BaCu2Ge2 in P4/nmm by DFT (r2SCAN) -> net magnetization 0.0 μB/atom
FeSbSe in P2$_1$/c, monoclinic by r2SCAN+rVV10 -> E$_{form}$ -0.2 eV/atom
lithium ruthenium fluoride LiRuF$_6$ in R$\bar{3}$, rhombohedral by DFT (r2SCAN) -> largest site-resolved magnetic moment 1.62 μ_B, J$_s$ 0.00 T, energy gain of the FM state over the most stable alternative spin configuration -3 meV per magnetic atom
NbV2N in C2221 by DFT-PBEsol -> net magnetization 0.0 μB/atom
Cr$_3$GeN in P$\bar{4}$2$_1$m, tetragonal by r2SCAN+rVV10 -> largest site-resolved magnetic moment 2.47 μ_B, J$_s$ 0.00 T, absolute DOS spin polarization at E$_F$ 0.0 %
TaSBr in R3m, rhombohedral by hybrid DFT (HSE06) -> calculated energy gap 1.2 eV
Li2Mg3C9Cl8 in P-3m1 by r2SCAN+rVV10 -> calculated density 2.19 g/cm³, energy relative to the most stable decomposition products 26 meV/atom, atomisation energy per atom 5.30 eV/atom, DOS at E$_F$ 0.00 per eV per atom
lutetium scandium fluoride LuScF$_6$ in Fm$\bar{3}$m, cubic by DFT (r2SCAN) -> calculated density 3.89 g/cm³, energy relative to the most stable decomposition products 38 meV/atom, atomisation energy per atom 5.99 eV/atom